DFT results

We ran PBEsol on a (001) slab of ordered Mg1.5Zn4.5Al (Immm, no. 71) (film thickness 11.7 Å) and found that its surface energy is 0.9 J/m². We ran MACE-MPA-0 (machine-learned potential) on a (100) slab of Co2Sc2Si (Immm, no. 71) (film thickness 3.8 Å) and found that its surface energy is 1.6 J/m². When a (10-10) slab of AsCaCu (P-62m, no. 189) (film thickness 17.5 Å) is calculated with LDA (remark: doubtful: it includes the strain energy of another functional's geometry), the surface energy is 1.1 J/m². When a (001) slab of Ga3Mg2Pd2 (C2/m, no. 12) (film thickness 18.6 Å) is calculated with PBEsol, the surface energy is 1.4 J/m². When a (010) slab of Cr2HfN5Zr2 (C2/m, no. 12) (film thickness 8.9 Å) is calculated with PET-OMat-S (machine-learned potential), the surface energy is 0.9 J/m². When the (10-11) surface of Pt4Ag (R-3m) (9.5 Å film) is calculated with EAM (force field), the surface energy is 2.2 J/m². We ran r2SCAN on a (010) slab of Ag3Pt (C2/m, no. 12) (film thickness 4.2 Å) and found that its surface energy is 1.3 J/m². We ran HSE06 on a (010) slab of Pd5Se (C2/m, no. 12) (film thickness 4.3 Å) (remark: doubtful: it includes the strain energy of another functional's geometry) and found that its surface energy is 0.9 J/m². We ran PBEsol on a (010) slab of CaCuLaNi (Amm2, no. 38) (film thickness 5.9 Å) and found that its surface energy is 1.1 J/m². When the (100) surface of SrCuO2 (Cmcm) (3.6 Å film) is calculated with r2SCAN, the surface energy is 0.9 J/m². We ran r2SCAN on the (100) surface of Ra2MgF6 (I4/mmm) (4.1 Å film) and found that its surface energy is 0.5 J/m². We ran SG4 on a (100) slab of CuGa2LaMg (I-4m2, no. 119) (film thickness 4.3 Å) (remark: doubtful: it includes the strain energy of another functional's geometry) and found that its surface energy is 1.2 J/m².